DFT results

Pb4CdSTe4 (R-3m), (0001) in-plane biaxial strain of +1.6% by PBEsol -> calculated band gap Eg 0.5 eV
Ti2Nb2C3 (I4/mmm), on the lattice of Ti2W2C3 by LAK -> calculated band gap Eg 0.0 eV
LiAg3ZrSe4 (lithium silver zirconium selenide) (P-43m) by HSE06 -> calculated band gap Eg 2.2 eV
AlGa3N3As (Cm) by HSE06 -> calculated band gap Eg 0.0 eV
Pt-Ag compound Pt3Ag (C2/m) by PBEsol -> calculated band gap Eg 0.0 eV
Sc3Tl2InTe6 (C2/m) by HSE06 -> calculated band gap Eg 0.4 eV
Al3BP3Sb (P3m1), under an applied pressure of 4 GPa by LDA -> calculated band gap Eg 0.0 eV
Mg-Lu-Al compound MgLu2Al7 (P-4m2) by HSE06 -> calculated band gap Eg 0.0 eV
WZrSi2 (tungsten zirconium silicide) (Imm2) by HSE06 -> calculated band gap Eg 0.0 eV
ordered Cs0.5Rb0.5CdP (P4mm), (001) in-plane biaxial strain of -0.8% by r2SCAN -> calculated band gap Eg 0.9 eV
GaAl2P2As (P3m1), under an applied pressure of 1.5 GPa by TASK -> calculated band gap Eg 2.3 eV
W-V compound W2V3 (Fmmm), in the Ta2V3 lattice by HSE06 -> calculated band gap Eg 0.0 eV